Simulation summary

| crystal | symmetry | system | lab value | functional | result |
|---|---|---|---|---|---|
| ScNbO$_4$ (scandium orthoniobate) | C2/c, monoclinic | - | - | r2SCAN meta-GGA | V/N 11.0 Å³ per atom |
| Sc$_6$TeS$_4$ | C2/m, monoclinic | - | - | r²SCAN+SOC | V/N 19.9 Å³ per atom |
| Mg2Cd3AgCu2 | C222 | - | - | r2SCAN meta-GGA | mean separation ⟨d⟩ between cadmium and its 12 closest neighbors 2.908 Å |
| FeCo$_5$Ni$_{12}$ | Cmmm, orthorhombic | - | - | HSE06 hybrid DFT | calculated energy band gap 0.00 eV |
| Pt$_2$S$_3$ (platinum sesquisulfide) | R$\bar{3}$m, rhombohedral | - | - | HSE06+D3(BJ) | density of states N(E) averaged over approximately E$_F$ ± 0.4 eV 0.166 states/eV per atom |
| ZnAg5Nb2S8 | C222 | far pair | - | HISS | calculated largest energy gap near the Fermi level 1.355 eV; calculated energy gap between occupied and unoccupied states 0.670 eV; total spin magnetic moment of the cell 2 μ_B; max. atomic spin moment m$_s$ 0.333 μ_B |
| Fe$_2$Pd$_3$Ni | - | (100) slab, about 12 Å thick ({112} on the underlying tetragonal axes), with Co for the outermost Fe | - | DFT (PBEsol) | density of states N(E) averaged over approximately E$_F$ ± 0.2 eV 1.208 states/eV per atom; degree of spin polarisation around E$_F$ -73.14 %; max. atomic spin moment m$_s$ 3.102 μ_B |
| Bi$_2$O$_3$ (bismuth sesquioxide) | Pbcn, orthorhombic | (010)-oriented surface, 5.2 Å film | bulk Bi2O3 (β, tetragonal, P-421c): band gap = 2.58 eV | HISS | calculated E$_g$^dir 4.569 eV |
| HfV2O6 | C2/m | (110) surface, 9.7 Å film | - | AM05 | magnetization M 0.22 Bohr magnetons per atom |
| HfTiPd$_4$Al$_2$ | P$\bar{6}$m2, hexagonal | (11$\bar{2}$0)-oriented surface, 6.3 Å film | - | HSE06 hybrid DFT | density of states N(E) averaged over approximately E$_F$ ± 0.2 eV 0.637 states/eV per atom |
| TlCuSe | P4/nmm | sheet, 1 layer | - | HSE12s | EA 2.20 eV |
| VTi$_3$C$_3$N | R3m, rhombohedral | point defect O$_{N}$, 1 in 4 | - | DFT (PBEsol) | substitution energy -1.67 eV |